{"formula": "MgGaVO₄", "sg": "Imma", "xc": "r2SCAN+U", "pressure coefficient of the band gap dE_g/dP [meV/GPa]": -5.0, "calculated band-gap deformation potential dE_g/d ln V [eV]": 0.96, "calculated direct band gap deformation potential ∂Eg,dir/∂ln V [eV]": 0.34, "logarithmic volume derivative of the magnetic moment": 0.24, "bulk modulus of elasticity [GPa]": 194}
{"formula": "KCuCrSe3", "sg": "P21/m", "xc": "r²SCAN", "average QTAIM charge of K [e]": 0.82, "average QTAIM charge of Cu [e]": 0.41, "average QTAIM charge of Cr [e]": 1.26, "average QTAIM charge of Se [e]": -0.83}